Computed values

compound, symmetry, case, functional, remark, result
α-quartz SiO2, -, "complex formed by S incorporated on the O sublattice and Zr incorporated on the Si sublattice (SO–ZrSi), N↑ − N↓ equivalent to 1 μB at q = +3 and 0 μB at q = +2, higher-lying local minimum at q = +2", DFT (r2SCAN), it has rearranged away from the named sites; an unsure charge correction; such energies were too low in their lab check, "vertical luminescence energy for conduction-band electron capture, initial defect charge +3 4.89 eV; E_opt (vertical), hole photoionization to the valence band from charge +3 1.72 eV"
diamond cubic Si, -, "complex formed by a substitutional Pt dopant and a substitutional Se dopant (PtSi–SeSi), net magnetization 1 μB (q = +1), 2 μB (q = 0)", HISS, the spin is unsure; such values missed their lab check, "vertical luminescence energy for conduction-band electron capture, initial defect charge +1 0.42 eV; vertical defect-to-conduction-band transition energy, initial charge 0 0.71 eV; vertical transition energy for radiative hole capture, initial charge state 0 0.71 eV; E_opt (vertical), hole photoionization to the valence band from charge +1 1.00 eV"
4H-SiC, P63mc, "Ga on Si's site next to a vacancy of Si, on the hexagonal site of Si and the hexagonal site of Si, net spin 1 μB at charge 0 and 2 μB at charge -1, in a metastable form at charge -1", DD-r²SCAN, the same atoms are lower as another defect; may be a broken-symmetry spin state; the spin is unsure; the pair isn't bound at some charges; such values missed their lab check, "vertical luminescence energy for conduction-band electron capture, initial defect charge 0 2.43 eV; vertical defect-to-conduction-band transition energy, initial charge -1 3.01 eV; vertical transition energy for radiative hole capture, initial charge state -1 0.49 eV; E_opt (vertical), hole photoionization to the valence band from charge 0 1.07 eV"
monoclinic HfO2, -, "complex formed by the O vacancy and the O vacancy (VO–VO), first O site 3-coordinate by Hf, mean 2.08 Å, second O site 3-coordinate by Hf, mean 2.08 Å, spin-only moments 1 μB (charge +3) and 0 μB (charge +2)", HISS, the pair isn't bound at some charges; the host also self-traps holes; such values missed their lab check, "vertical transition energy for radiative hole capture, initial charge state +2 2.95 eV; E_opt (vertical), hole photoionization to the valence band from charge +3 5.02 eV"
α-Al2O3, R-3c, "interstitial Ta, net spin 2 μB at charge -1 and 1 μB at charge -2, in a metastable form at charge -1", hybrid DFT (HSE06), one charge is never the lowest (negative U); such energies were too low in their lab check, "vertical luminescence energy for conduction-band electron capture, initial defect charge -1 0.93 eV; vertical defect-to-conduction-band transition energy, initial charge -2 3.30 eV; vertical transition energy for radiative hole capture, initial charge state -2 4.81 eV; E_opt (vertical), hole photoionization to the valence band from charge -1 7.18 eV"
bixbyite Y2O3, -, "Zn incorporated on the Y sublattice (ZnY), Y sublattice position coordinated by 6 O atoms, mean separation 2.28 Å, total spin magnetization 2 μB (charge state +1), 1 μB (charge state 0)", DD-r²SCAN, the same atoms are lower as another defect; such values missed their lab check, "vertical luminescence energy for conduction-band electron capture, initial defect charge +1 3.89 eV; vertical defect-to-conduction-band transition energy, initial charge 0 6.43 eV"
wurtzite GaN, P63mc, "interstitial Ta, net spin 0 μB at charge +3 and 1 μB at charge +2", DD-r²SCAN, the same atoms are lower as another defect; such values missed their lab check, "vertical luminescence energy for conduction-band electron capture, initial defect charge +3 0.64 eV; vertical defect-to-conduction-band transition energy, initial charge +2 1.96 eV; vertical transition energy for radiative hole capture, initial charge state +2 1.73 eV; E_opt (vertical), hole photoionization to the valence band from charge +3 3.05 eV"
BN, F-43m, "C incorporated on the N sublattice (CN), net magnetization 1 μB (q = 0), 0 μB (q = -1)", DFT (r2SCAN), such energies were too low in their lab check, "vertical luminescence energy for conduction-band electron capture, initial defect charge 0 3.76 eV; E_opt (vertical), hole photoionization to the valence band from charge 0 1.24 eV"
monoclinic ZrO2, P21/c, "As incorporated on the Zr sublattice (AsZr), net magnetization 0 μB (q = +1), 1 μB (q = 0)", hybrid DFT (HSE06), one charge is never the lowest (negative U); such energies were too low in their lab check, "vertical luminescence energy for conduction-band electron capture, initial defect charge +1 0.39 eV; vertical defect-to-conduction-band transition energy, initial charge 0 4.48 eV"
hexagonal La2O3, -, "Bi incorporated on the La sublattice (BiLa), net magnetization 1 μB (q = -1), 0 μB (q = -2)", DD-r²SCAN, one charge is never the lowest (negative U); the same atoms are lower as another defect; the host also self-traps holes; such values missed their lab check, "vertical transition energy for radiative hole capture, initial charge state -2 3.05 eV; E_opt (vertical), hole photoionization to the valence band from charge -1 5.47 eV"
w-AlN, -, "complex formed by Ga incorporated on the Al sublattice and the N vacancy (GaAl–VN), net magnetization 1 μB (q = +2), 0 μB (q = +1)", DD-r²SCAN, such values missed their lab check, "vertical luminescence energy for conduction-band electron capture, initial defect charge +2 3.98 eV; vertical defect-to-conduction-band transition energy, initial charge +1 6.35 eV; vertical transition energy for radiative hole capture, initial charge state +1 0.30 eV; E_opt (vertical), hole photoionization to the valence band from charge +2 2.67 eV"
zinc-blende ZnS, -, "interstitial H (H_i), net magnetization 1 μB (q = 0), 0 μB (q = -1)", hybrid DFT (HSE06), one charge is never the lowest (negative U); such energies were too low in their lab check, "vertical luminescence energy for conduction-band electron capture, initial defect charge 0 0.73 eV; vertical defect-to-conduction-band transition energy, initial charge -1 2.59 eV; vertical transition energy for radiative hole capture, initial charge state -1 0.78 eV; E_opt (vertical), hole photoionization to the valence band from charge 0 2.65 eV"
beta-Ga2O3, -, "Pb incorporated on the Ga sublattice (PbGa), Ga sublattice position coordinated by 6 O atoms, mean separation 2.00 Å, total spin magnetization 0 μB (charge state +1), 1 μB (charge state 0)", DFT (r2SCAN), one charge is never the lowest (negative U); the host also self-traps holes; such energies were too low in their lab check, "vertical transition energy for radiative hole capture, initial charge state 0 1.36 eV"
tetragonal GeO2, -, "Tc incorporated on the Ge sublattice (TcGe), net magnetization 1 μB (q = +2), 2 μB (q = +1)", hybrid DFT (HSE06), such energies were too low in their lab check, "vertical luminescence energy for conduction-band electron capture, initial defect charge +2 2.42 eV; E_opt (vertical), hole photoionization to the valence band from charge +2 1.36 eV"